DFT results

- restructured amorphous InGaZnO4 surface bearing OH groups following uptake of 5.2 HCl per nm², 1.16 nm² surface cell: r²SCAN+rVV10 (remark: a rebuilt layer, which a real surface needn't reach; one patch of a glass that a learned potential made) mean length of the intact back bonds to O after the modification (surface In bonded to 1 Cl of the added atoms) 2.188 Å